Sc2MnGa6 [Fm-3m] by GGA-PBE → magnetic moment per atom 0.24 μB/atom
S₄SiZn₂ [Pmn2₁] by r2SCANh → magnetic moment per atom 0.00 μB/atom
zircon-type AsO₄Y by r2SCAN+rVV10 → magnetic moment per atom 0.00 μB/atom
lanthanum palladium oxide LaPd₂O₄ [I4₁/a] by r2SCAN meta-GGA (remark: the magnetic order is undecided) → magnetic moment per atom 0.07 μB/atom
sodium palladium telluride Na₂PdTe [P6₃/mmc] by r2SCAN meta-GGA → magnetic moment per atom 0.00 μB/atom
β-O₂Te [Pbca] by r2SCAN meta-GGA → magnetic moment per atom 0.00 μB/atom
intermetallic Cs₄Pb₄Sn₅ [I4mm] by GGA-PBE → magnetic moment per atom 0.00 μB/atom
B₃C₃Eu [Pm3̄n] by GGA-PBE → magnetic moment per atom 0.91 μB/atom